compound & case & functional & remark & oxygen-17 quadrupolar coupling C_Q [MHz] \\
\hline
InGaZnO$_4$ (amorphous, quench rate = 270 K/ps) & O atom (bonded to 1 In and 2 Ga; 3.91 Å from the defect) at an O vacancy holding two H (charge +2; as one H on metal and a hydroxyl; the missing O was bonded to 3 Zn; nearest metals Zn at 1.8 Å, Zn at 2.2 Å, Zn at 2.5 Å, Zn at 3.2 Å and In at 3.7 Å) & LAK on r²SCAN geometries & such values missed their lab check; a learned potential made the glass & 4.40 \\